First-principles data

We ran GGA-PBE on a (110)-oriented InGaSe2 surface (space group No. 123) (d_slab = 11.3 Å) and found that its E_vac − EF is 4.34 eV.